r2SCAN predicts that tetragonal InAgCaF6 [P42nm] has a maximum thickness-shear-mode (TSM) coupling coefficient k² of 0.1 %, a maximum effective transverse piezoelectric coefficient e31,f of 0.05 C/m² and a largest energy harvesting figure of merit e31,f²/ε of 0.04 GPa.
r²SCAN+rVV10 and r²SCAN gives Ca2MgSbAs [Cmc21] a maximum thickness-shear-mode (TSM) coupling coefficient k² of 2.4 %, a maximum effective transverse piezoelectric coefficient e31,f of 0.42 C/m² and a largest energy harvesting figure of merit e31,f²/ε of 1.4 GPa.
r2SCAN gives AgAuAl2O4 [P-6m2] a maximum thickness-shear-mode (TSM) coupling coefficient k² of 0.0 %, a maximum effective transverse piezoelectric coefficient e31,f of 0.05 C/m² and a largest energy harvesting figure of merit e31,f²/ε of 0.03 GPa.
r2SCAN predicts that hexagonal HfSrSi3O9 [P-6c2] has a maximum thickness-shear-mode (TSM) coupling coefficient k² of 0.2 %, a maximum effective transverse piezoelectric coefficient e31,f of 0.12 C/m² and a largest energy harvesting figure of merit e31,f²/ε of 0.19 GPa.
r²SCAN and HSE06 predicts that triclinic Ga2MnSeS3 [P1] has a maximum thickness-shear-mode (TSM) coupling coefficient k² of 0.9 %, a maximum effective transverse piezoelectric coefficient e31,f of 0.21 C/m² and a largest energy harvesting figure of merit e31,f²/ε of 0.54 GPa.
r²SCAN+rVV10 and r²SCAN predicts that monoclinic Sr2GeSe4 [P21] has a maximum thickness-shear-mode (TSM) coupling coefficient k² of 4.8 %, a maximum effective transverse piezoelectric coefficient e31,f of 0.33 C/m² and a largest energy harvesting figure of merit e31,f²/ε of 0.87 GPa.
r2SCAN predicts that orthorhombic Ga2Li2GeS6 [Fdd2] has a maximum thickness-shear-mode (TSM) coupling coefficient k² of 5.5 %, a maximum effective transverse piezoelectric coefficient e31,f of 0.30 C/m² and a largest energy harvesting figure of merit e31,f²/ε of 1.1 GPa.
r²SCAN+rVV10 and r²SCAN gives CdIn4P4S [R3m] a maximum thickness-shear-mode (TSM) coupling coefficient k² of 0.3 %, a maximum effective transverse piezoelectric coefficient e31,f of 0.13 C/m² and a largest energy harvesting figure of merit e31,f²/ε of 0.2 GPa.
r²SCAN+U and HSE06 predicts that monoclinic V2ZrO6 [Cm] has a maximum thickness-shear-mode (TSM) coupling coefficient k² of 8.4 %, a maximum effective transverse piezoelectric coefficient e31,f of 2.36 C/m² and a largest energy harvesting figure of merit e31,f²/ε of 13.3 GPa.
r²SCAN+rVV10 and r²SCAN predicts that monoclinic NH4NaPO3F·H2O [Pc] has a maximum thickness-shear-mode (TSM) coupling coefficient k² of 3.3 %, a maximum effective transverse piezoelectric coefficient e31,f of 0.24 C/m² and a largest energy harvesting figure of merit e31,f²/ε of 1.2 GPa.
r2SCAN predicts that MgZn3O4 [Cm] has a maximum thickness-shear-mode (TSM) coupling coefficient k² of 17.3 %, a maximum effective transverse piezoelectric coefficient e31,f of 1.37 C/m² and a largest energy harvesting figure of merit e31,f²/ε of 22.0 GPa.
r2SCAN gives tetragonal GaZn2AgSe4 [I-42m] a maximum thickness-shear-mode (TSM) coupling coefficient k² of 0.1 %, a maximum effective transverse piezoelectric coefficient e31,f of 0.06 C/m² and a largest energy harvesting figure of merit e31,f²/ε of 0 GPa.
r2SCAN gives trigonal ZnS [P3m1] a maximum thickness-shear-mode (TSM) coupling coefficient k² of 0.5 %, a maximum effective transverse piezoelectric coefficient e31,f of 0.16 C/m² and a largest energy harvesting figure of merit e31,f²/ε of 0.3 GPa.
r²SCAN and PBEsol+U gives wurtzstannite MnCu2GeS4 a maximum thickness-shear-mode (TSM) coupling coefficient k² of 0.6 %, a maximum effective transverse piezoelectric coefficient e31,f of 0.22 C/m² and a largest energy harvesting figure of merit e31,f²/ε of 0.5 GPa.
r2SCAN gives BiPdSbO6 [P312] a maximum thickness-shear-mode (TSM) coupling coefficient k² of 3.4 %, a maximum effective transverse piezoelectric coefficient e31,f of 1.00 C/m² and a largest energy harvesting figure of merit e31,f²/ε of 5.7 GPa.
r2SCAN gives stannite CdCu2GeS4 a maximum thickness-shear-mode (TSM) coupling coefficient k² of 1.8 %, a maximum effective transverse piezoelectric coefficient e31,f of 0.27 C/m² and a largest energy harvesting figure of merit e31,f²/ε of 0.75 GPa.
r2SCAN gives tetragonal Bi4Ni4ZrHf2 [I-42m] a maximum thickness-shear-mode (TSM) coupling coefficient k² of 0.1 %, a maximum effective transverse piezoelectric coefficient e31,f of 0.14 C/m² and a largest energy harvesting figure of merit e31,f²/ε of 0.1 GPa.
r2SCAN predicts that orthorhombic Ga3LaBaO7 [Cmm2] has a maximum thickness-shear-mode (TSM) coupling coefficient k² of 6.2 %, a maximum effective transverse piezoelectric coefficient e31,f of 0.55 C/m² and a largest energy harvesting figure of merit e31,f²/ε of 2.7 GPa.
r2SCAN predicts that tetragonal Cu2CaGeS4 [I-42m] has a maximum thickness-shear-mode (TSM) coupling coefficient k² of 14.7 %, a maximum effective transverse piezoelectric coefficient e31,f of 0.87 C/m² and a largest energy harvesting figure of merit e31,f²/ε of 8.1 GPa.
r²SCAN and HSE06 predicts that hexagonal InFeLa3S7 [P63] has a maximum thickness-shear-mode (TSM) coupling coefficient k² of 8.8 %, a maximum effective transverse piezoelectric coefficient e31,f of 0.80 C/m² and a largest energy harvesting figure of merit e31,f²/ε of 3.3 GPa.
r2SCAN gives SiC [P3m1] a maximum thickness-shear-mode (TSM) coupling coefficient k² of 0.0 %, a maximum effective transverse piezoelectric coefficient e31,f of 0.04 C/m² and a largest energy harvesting figure of merit e31,f²/ε of 0 GPa.
r2SCAN gives trigonal PtNa2F6 [P321] a maximum thickness-shear-mode (TSM) coupling coefficient k² of 0.3 %, a maximum effective transverse piezoelectric coefficient e31,f of 0.06 C/m² and a largest energy harvesting figure of merit e31,f²/ε of 0.11 GPa.
r2SCAN gives rhombohedral InScBi2O6 [R3] a maximum thickness-shear-mode (TSM) coupling coefficient k² of 53.1 %, a maximum effective transverse piezoelectric coefficient e31,f of 5.26 C/m² and a largest energy harvesting figure of merit e31,f²/ε of 47.6 GPa.
r²SCAN+rVV10 and r²SCAN gives Ba2ScInS5 [Cmc21] a maximum thickness-shear-mode (TSM) coupling coefficient k² of 0.5 %, a maximum effective transverse piezoelectric coefficient e31,f of 0.15 C/m² and a largest energy harvesting figure of merit e31,f²/ε of 0.22 GPa.
r2SCAN gives hexagonal In6Ca2BaO12 [P-6] a maximum thickness-shear-mode (TSM) coupling coefficient k² of 0.7 %, a maximum effective transverse piezoelectric coefficient e31,f of 0.38 C/m² and a largest energy harvesting figure of merit e31,f²/ε of 0.97 GPa.
r²SCAN+rVV10 and r²SCAN predicts that monoclinic PtP2S6 [C2] has a maximum thickness-shear-mode (TSM) coupling coefficient k² of 0.9 %, a maximum effective transverse piezoelectric coefficient e31,f of 0.25 C/m² and a largest energy harvesting figure of merit e31,f²/ε of 0.63 GPa.
r²SCAN+rVV10 and r²SCAN predicts that tetragonal Hg2Mg3Se5 [I-4m2] has a maximum thickness-shear-mode (TSM) coupling coefficient k² of 4.2 %, a maximum effective transverse piezoelectric coefficient e31,f of 0.34 C/m² and a largest energy harvesting figure of merit e31,f²/ε of 1.1 GPa.
r²SCAN+rVV10 and r²SCAN gives triclinic Sr2B2S5 [P1] a maximum thickness-shear-mode (TSM) coupling coefficient k² of 3.2 %, a maximum effective transverse piezoelectric coefficient e31,f of 0.23 C/m² and a largest energy harvesting figure of merit e31,f²/ε of 0.78 GPa.
r²SCAN+U and HSE06 predicts that BaMnSnF6 [P3] has a maximum thickness-shear-mode (TSM) coupling coefficient k² of 10.2 %, a maximum effective transverse piezoelectric coefficient e31,f of 1.50 C/m² and a largest energy harvesting figure of merit e31,f²/ε of 8.4 GPa.
r²SCAN+rVV10 and r²SCAN gives I-WCu2S4 a maximum thickness-shear-mode (TSM) coupling coefficient k² of 0.2 %, a maximum effective transverse piezoelectric coefficient e31,f of 0.05 C/m² and a largest energy harvesting figure of merit e31,f²/ε of 0 GPa.
r²SCAN+rVV10 and r²SCAN predicts that Ba3Sb2P [P-62m] has a maximum thickness-shear-mode (TSM) coupling coefficient k² of 0.1 %, a maximum effective transverse piezoelectric coefficient e31,f of 0.04 C/m² and a largest energy harvesting figure of merit e31,f²/ε of 0.02 GPa.
r2SCAN predicts that monoclinic Al3ScN4 [Cm] has a maximum thickness-shear-mode (TSM) coupling coefficient k² of 15.4 %, a maximum effective transverse piezoelectric coefficient e31,f of 1.67 C/m² and a largest energy harvesting figure of merit e31,f²/ε of 25.8 GPa.